How well do first-principles methods describe HfP2O7 (Pa-3)?

Density: calculated: DFT (r2SCAN) 3.91 g/cm³ | experiment: 4.278 g/cm³ (X-ray)